crystal, symmetry, case, theory, remark, result
cubic Y₂O₃, -, "hafnium replacing yttrium next to an oxygen vacancy (HfY–VO), ground-state configuration in each charge state", HSEsol, the supercell may bias an open shell's anisotropy; not checked against measurements, "min. slope of formation energy vs. (001) biaxial tensile strain across orientational variants of the defect, charge 0 38 meV/%; max. slope of formation energy vs. (001) biaxial tensile strain across orientational variants of the defect, charge 0 48 meV/%; strain sensitivity of the defect formation energy under [110] uniaxial tensile stress, signed minimum over orientations (q = 0) -5 meV/%; strain sensitivity of the defect formation energy under [110] uniaxial tensile stress, signed maximum over orientations (q = 0) 42 meV/%"
perovskite SrZrO₃ supercell of 8 formula units with 2 Zr replaced by Er and 1 O removed, -, "lowest-energy configuration found, zero stress, space group Pm, pseudocubic axes with a ≤ b ≤ c", DFT (PBEsol), the same calculation in PBEsol on the r2SCAN+rVV10 structure missed its lab check, aa component of the electronic dielectric tensor 4.51; clamped-ion permittivity along the b axis 4.47; optical dielectric constant along the c axis 4.46
(100)-oriented Si₀.₅Ge₀.₅ with a 2×1 surface whose dimer atoms each carry one H, -, "etch step (*Ge)(*Si)GeF2 + HF(g) + H2O(g) → (*Si)GeF3 + *GeH + H2O(g) (HF breaking the Ge-Ge back bond, with H2O as the proton's relay; once the site has reacted with 1 HF), at the Ge whose 2.42 Å bond ruptures, initially bound to F at 1.75 and 1.77 Å, Si at 2.39 Å and Ge at 2.42 Å, lateral cell area 1.22 nm²", HSE06-D3(BJ)//r²SCAN+rVV10, r2SCAN+rVV10 missed its lab check on barriers; one random arrangement of the alloy, "forward barrier from the adsorbed state 1.90 eV; E(TS) − E(separated reactants) 1.03 eV; backward activation energy Ea,b (adsorbed products as reference) 1.23 eV"
amorphous oxide with a metal composition of In:Ga:Zn = 2:3:1, -, "O atom (bonded to 1 In and 2 Ga; 3.48 Å from the defect) at an O vacancy (charge +2; the missing O was bonded to 2 Ga and 1 Zn; nearest metals Ga at 1.7 Å, Ga at 2.3 Å, Zn at 2.5 Å, Ga at 3.4 Å and Zn at 3.7 Å)", r2SCAN meta-GGA, such values missed their lab check; a learned potential made the glass; includes a lasting rearrangement of the glass, ¹⁷O quadrupole coupling constant (C_Q) -4.07 MHz; quadrupolar asymmetry 0.66
gas-phase ion-pair formation e⁻ + Zr(OMe)4(PH3) → Zr(OMe)4⁻ + PH3⁺ + e⁻, -, -, PBE0-D3(BJ)//ωB97X-D3(BJ), not checked against measurements, thermodynamic threshold (T = 0 K) 10.32 eV
β-Si3N4, P63/m, "Hf on Si's site next to Si on N's site, charge 0, spin 1/2, on the N site with 3 Si at a mean 1.74 Å, about C1 symmetry, nucleus: Si with 4 N at 1.71 to 1.76 Å, 3.49 Å from the atom with the most spin", PBEsol on HSE06 geometries, the isotropic part lacks core polarization, A_iso(²⁹Si) -12.0 MHz; axial component b of the ²⁹Si hyperfine tensor (A∥ = a + 2b) -0.27 MHz
chlorine interstitial (Cl_i) in amorphous In-Ga oxide with In:Ga = 1:1, -, "Fermi level at the conduction band edge, relative to ½Cl₂", DD-PBE0, a learned potential made the glass; not checked against measurements, σ of the defect formation energy E^f over all sampled sites for q = -1 0.31 eV
HCOOH* → COOH* + H* on Ru(0001) already carrying 2.0 × 10¹⁴ CH₂CHCHCH₂/cm², -, simulation cell of 1.02 nm² in the surface plane, RPBE//rev-vdW-DF2, any barrier to entering the layer is left out, energy of the activated complex relative to the reactant in the gas phase 0.55 eV
wurtzite AlN, -, "sulfur replacing nitrogen next to a nitrogen vacancy (SN–VN), charge -1, spin 1/2, about C1 symmetry, nucleus: S with 4 Al at 2.21 to 2.33 Å, part of the defect, 3.46 Å from the atom with the most spin", PBEsol on HSE06 geometries, -, net unpaired spin inside the atomic Voronoi polyhedron 0.012 electrons
adsorbate cyclo[C(CH₂CH₃)(SiCl₂)CHCHCHCH] on a CoSi₂(110) slab with Co and Si both in the terminating layer, -, -, rev-vdW-DF2, -, nearest surface Co distance from adsorbate Si 2.22 Å; nearest surface Si distance from adsorbate C 1.97 Å; nearest surface Co distance from adsorbate C 2.00 Å; longest C-C bond length in the adsorbate 1.56 Å; C-Si bond length of the adsorbed species 1.92 Å; length of the longest Si-Cl bond within the adsorbed species 2.13 Å
"hydroxylated monoclinic HfO2(-111), with 2.3 terminal OH and 2.3 bridging OH per nm²", -, "F atom (bonded to S; 2.4 Å above the adsorbate-free surface's top heavy atom; one of 2 alike) of intact adsorbed SF4, coverage 0.76 per nm²", r²SCAN ΔSCF on r²SCAN+rVV10 geometries, "its lab check passed, but had no case like this; partly dissociated, with a bond stretched by over 18%; at best metastable, as a reacted form is lower", "EB(F 1s) (adsorbate-free surface E_vac = 0, calibrated to one experimental line) 692.92 eV"
GaN(0001) with OH on 75% and H₂O on 25% of the top-layer Ga atoms, -, "reaction O-H* + Si2Cl6 → O-Si(SiCl3)Cl2* + HCl (first ligand exchange; SiCl3 = trichlorosilyl), 1.05 nm² slab cell", rev-vdW-DF2//r²SCAN+rVV10, r2SCAN+rVV10 missed its lab check on barriers; the polar slab has an unscreened field, apparent activation energy (TS relative to the separated reactants) 0.17 eV; effective energy barrier including the desorption step (largest climb from any state to any later state) 0.75 eV
hexagonal VSi₂, "P6₂22, #180", "sulfur interstitial (Sᵢ), H₂S and H₂ partial pressures of 1 bar each, compound formation neglected", r2SCAN meta-GGA, not checked against measurements, common logarithm of the equilibrium S-to-host atom ratio in solid solution at 100 °C -78.2; common logarithm of the equilibrium S-to-host atom ratio in solid solution at 400 °C -44.8; common logarithm of the equilibrium S-to-host atom ratio in solid solution at 800 °C -29.1
homogeneous gas-phase protolytic reaction between SiH₂I₂ and HBr producing SiHBrI₂ and H₂, -, -, ωB97X-D3(BJ), -, "length of the new silicon–bromine bond in the first reaction product 2.20 Å; Mayer bond order of the new Si-Br bond in the first product 1.21; Si Hirshfeld charge (first product) 0.23 e; length of the new H-H bond in the second product 0.76 Å; Mayer BO (new H-H bond, product 2) 1.00"
amorphous In-Zn-O with In:Zn = 1:3, -, "O atom (bonded to 2 In and 2 Zn at 1.96 to 2.28 Å), no defects, quench #7", LAK on r²SCAN geometries, such values missed their lab check; a learned potential made the glass, ¹⁷O quadrupole coupling constant (C_Q) 2.94 MHz
reaction CH3* → CH2* + H* on Al-terminated γ-TiAl(110) precovered with 10.2 CH3 per nm², -, simulation cell of 1.37 nm² in the surface plane, RPBE//rev-vdW-DF2, "the surface itself rearranges; the layer rearranges into a lower form than its reference; the layer has a lower arrangement that the search missed; counts from the reactant's rearranged layer; the top may be too high, as its layer is in a higher form than the reactant's; may include a further rebuilding of the surface", reaction barrier measured from the adsorbed reactant 0.68 eV; activation barrier for the back reaction starting from separately adsorbed products 1.43 eV
the reaction SiH4* → SiH3* + H* on Si-terminated tetragonal MoSi2(112) precovered with 3.6 (Cp) per nm², -, 1.65 nm² cell, r²SCAN+rVV10//rev-vdW-DF2, "the same calculation in rev-vdW-DF2 missed its lab check on clean surfaces' barriers; the barrier may be too high, as the path starts above the reactants' lowest state; the layer rearranges into a higher form than its reference, and a lower one may exist; the search may have missed a lower arrangement of the layer; the clean surface's cell may differ in width; it binds differently on the clean surface", difference in gas-referenced transition-state energy between the covered and clean surfaces (covered − clean) 0.67 eV
the reaction Al(EtCp)(CH3)2* → Al(EtCp)(CH3)* + CH3* on Al-terminated RuAl(100), -, -, harmonic transition-state theory on r²SCAN+rVV10//rev-vdW-DF2, "the same calculation in rev-vdW-DF2 missed its lab check on barriers; an adsorbate's ring lies on the surface, and has nearly left its metal", log10 of the forward rate constant in s⁻¹ at 200 °C 3.0; log10 of the forward rate constant in s⁻¹ at 300 °C 4.9; log10 of the forward rate constant in s⁻¹ at 400 °C 6.2
amorphous In-Ga-O with In:Ga = 2:1, -, "O atom (bonded to 3 In and 1 Ga; 2.67 Å from the defect) at an O vacancy holding one H (charge +1; as H on metal; the missing O was bonded to 2 In and 1 Ga; nearest metals In at 1.9 Å, Ga at 2.0 Å, In at 2.5 Å, In at 3.4 Å and In at 3.4 Å)", r2SCAN meta-GGA, "not checked against measurements; a learned potential made the glass; without the cell's charged background, about 0.2 eV higher per unit of positive charge; with the core hole its sign may differ", "O 1s binding energy shift without final-state effects, relative to the O average in the defect-free film 0.06 eV; defect-induced initial-state shift in the O 1s binding energy of the same atom 0.11 eV"
one Sc atom on free-standing pristine monolayer 1T-HfS2, -, at the transition state for passing through, r²SCAN+rVV10, -, distance from the sheet's mid-plane 0.71 Å; Bader charge of Sc 1.59 e; minimum Sc–S distance 2.46 Å; minimum Sc–Hf distance 2.72 Å; E_def of the sheet 4.92 eV
amorphous Ga-Zn-O with Ga:Zn = 1:1, -, "O atom (bonded to 1 Ga and 3 Zn; 3.30 Å from the defect) at an O vacancy (charge +2; the missing O was bonded to 2 Ga and 1 Zn; nearest metals Ga at 1.9 Å, Zn at 2.0 Å, Ga at 2.7 Å, Ga at 3.3 Å and Zn at 3.4 Å)", r2SCAN meta-GGA, such values missed their lab check; a learned potential made the glass, ¹⁷O quadrupole coupling constant (C_Q) 1.51 MHz; quadrupolar asymmetry 0.88
one F atom on free-standing graphene with a four-atom hole (one C and its three neighbours) whose 6 rim atoms each carry one H, -, at the penetration transition state, r²SCAN+rVV10, -, distance from the midplane of the sheet 0.01 Å; Bader charge on F -0.81 e; local magnetic moment of F (PAW sphere) 0.00 μ_B; distance d(F–H) from the guest F to the sheet's closest H 1.69 Å; maximum displacement of the membrane atoms 0.07 Å; distortion energy of the sheet 0.06 eV
reaction Ir(EtCp)(chd)* → Ir(cyclo[CH2CHCHCHCHCH])(EtCp)* + H* on Ir(111) precovered with 5.6 CO per nm², -, "1.61 nm² cell, chd: 1,3-cyclohexadiene", harmonic transition-state theory on r²SCAN+rVV10//rev-vdW-DF2, "the same calculation in rev-vdW-DF2 missed its lab check on clean surfaces' barriers; may be too fast, as any rise to the separated fragments isn't counted", log10 of the forward rate constant in s⁻¹ at 200 °C 7.0; log10 of the forward rate constant in s⁻¹ at 300 °C 8.0; log10 of the forward rate constant in s⁻¹ at 400 °C 8.7
amorphous In-Ga-O with In:Ga = 1:5, -, "O atom (bonded to 3 Ga; 3.12 Å from the defect) at interstitial H (charge -1; as a hydroxyl; nearest metals Ga at 2.5 Å, Ga at 2.5 Å, Ga at 2.6 Å, Ga at 2.6 Å and Ga at 3.0 Å)", HSE06 on r²SCAN geometries, "such values missed their lab check; a learned potential made the glass; metals trap two of the electrons, and in HSE06 such forms are almost never as stable as charge +1", ¹⁷O quadrupole coupling constant (C_Q) 5.25 MHz